[r2SCAN with HSE06 band edges] magnesium aluminum oxide spinel (Fd3̄m, No. 227), Cuᵢ (remark: a lower state may be missing): zero phonon line (electron capture at charge +2) = 4.81 eV, relaxation energy (electron capture at charge +2) = 1.37 eV, mean phonon energy (electron capture at charge +2) = 73 meV, lower bound on the Huang Rhys factor (electron capture at charge +2) = 18.9, classical barrier to nonradiative capture (electron capture at charge +2) = 2.14 eV, emission width at 300 K (electron capture at charge +2) = 0.79 eV
[DD-RSH-CAM] α-aluminium oxide (R3̄c, No. 167), Er_{Al}: distance from the Er atom to its nearest neighbour, O (charge +2) = 2.01 Å, displacement of the Er atom from the lattice site (charge +2) = 0.49 Å, distance from the Er atom to its nearest neighbour, O (charge +1) = 2.07 Å, displacement of the Er atom from the lattice site (charge +1) = 0.34 Å, distance from the Er atom to its nearest neighbour, O (charge 0) = 2.06 Å, displacement of the Er atom from the lattice site (charge 0) = 0.30 Å
[PBE0-D3(BJ)//ωB97X-D3(BJ)] the gas-phase dissociative ionization e⁻ + MoCpCl → MoCl⁺ + Cp + 2 e⁻ (remark: not checked against measurements): thermochemical threshold energy at 0 K = 11.87 eV
[DFT (PBEsol)] molybdenum (Im3̄m, No. 229), Co impurity on the (110) surface, non-reconstructed (5 4 1̄) slab, steps ∥ [11̄1], 11.5 Å terraces, 8.1 Å of step per Co atom (remark: not checked against measurements): binding energy to the step (from its best terrace site to its best step site, positive if it gathers at steps) = 0.31 eV, change in the step energy per length (on moving the Co from the terrace to the step) = -38 meV/Å, log10 of the ratio of its best step site's occupancy to its best terrace site's (dilute Boltzmann estimate at 25 °C) = 5.3, log10 of the ratio of its best step site's occupancy to its best terrace site's (dilute Boltzmann estimate at 200 °C) = 3.3, log10 of the ratio of its best step site's occupancy to its best terrace site's (dilute Boltzmann estimate at 400 °C) = 2.3
[transition-state theory on r2SCAN+rVV10] densified SiO₂ glass, reaction Si-O + HF → Si-F + H-O of one molecule with one Si-O bond, site selected as typical, Si–O distance 1.63 Å, first shell of 4 O for the attacked Si and 2 Si for the leaving O, Si–O–Si = 148° (remark: not checked against measurements; the glass is a bond-switching model; no tunnelling or back reaction): log10 of the prefactor in s⁻¹ (including the zero-point term, 900 °C) = 13.0
[HSE06-D3(BJ)//r2SCAN+rVV10] Si(001)-(2×1):H surface, apart from the reacting sites, reaction SiHCl3(g) → SiHCl2* + Cl* (dissociative adsorption) at neighbouring atoms of two dimers in one row (bare Si and bare Si), 2.36 nm² slab cell (remark: r2SCAN+rVV10 missed its lab check on barriers): activation barrier (from the adsorbed state) = 0.36 eV, transition-state energy (relative to the separated reactants) = -0.23 eV, reverse barrier = 2.58 eV, overall barrier (largest rise from any state to a later one) = 0.36 eV
[r2SCAN meta-GGA] SiGe:In (F-43m, N_In = 7.3×10²⁰ cm⁻³, 3.12% of Ge sites), ordered alloy supercell, periodic charge-neutral doping, pristine r2SCAN lattice constants, SOC not included (remark: not checked against measurements): energy of the conduction valley at L relative to the band edge (undoped host) = 0.421 eV, change on doping in the energy of the conduction valley at L relative to the band edge = 0.017 eV
[r2SCAN + T-matrix and Boltzmann transport] cubic diamond (carbon), Be_{C}, charge state -2, free-carrier scattering neglected, defect concentration 1 × 10²⁰ cm⁻³ (remark: this method missed its lab check on dopants that give free carriers): lattice thermal conductivity at 200 K = 2840 W/(m K), lattice thermal conductivity at 400 K = 967 W/(m K), lattice thermal conductivity at 600 K = 682 W/(m K)
[HSE06 (partly with r2SCAN force constants) + T-matrix and Boltzmann transport] monoclinic hafnium dioxide, As_{Hf}, charge state -1, free-carrier scattering neglected, defect concentration 1 × 10²⁰ cm⁻³ (remark: the same calculation in r2SCAN missed its lab check on dopants that give free carriers; the defect's scattering is probably a little low; the host's anharmonic force constants fit less well than usual): mean phonon-defect scattering rate (1.5 THz) = 1.6 ns⁻¹, mean phonon-defect scattering rate (2 THz) = 5.3 ns⁻¹, mean phonon-defect scattering rate (3 THz) = 27 ns⁻¹, mean phonon-defect scattering rate (4 THz) = 57 ns⁻¹, mean phonon-defect scattering rate (6 THz) = 60 ns⁻¹, mean phonon-defect scattering rate (8 THz) = 94 ns⁻¹
[HSE06 hybrid DFT] ceria (cerium(IV) oxide), Mo_{Ce}: zero phonon line (hole capture at charge +1) = 3.05 eV, relaxation energy (hole capture at charge +1) = 0.88 eV, mean phonon energy (hole capture at charge +1) = 63 meV, lower bound on the Huang Rhys factor (hole capture at charge +1) = 14.0, classical barrier to nonradiative capture (hole capture at charge +1) = 1.34 eV, emission peak if radiative (hole capture at charge +1) = 2.17 eV
[PBEsol on r2SCAN geometries] sandwich of non-crystalline HfO₂ between tungsten (110) slabs enriched in oxygen by 6.2 atoms per nm², mean line of the regular W atoms inside the electrode in a stack (remark: one small model of the interface; the stack has a lower, rebuilt form): standard deviation over atoms of the initial-state W 4f shift = 0.02 eV
[r2SCAN + Boltzmann transport with a constant relaxation time] Ta₂Se₃ (P2₁/m, No. 11), crystal structure from r2SCAN, cell edges b, a, c in order of increasing length (remark: this method missed its lab check on Hall coefficients for a constant mean free path; a component's sign depends on the scattering that is assumed; so anisotropic that a polycrystal's value can lie far from the mean): ordinary weak-field Hall coefficient at 295 K (negative if electron-like) (averaged over directions) = 2.78 ×10⁻¹⁰ m³/C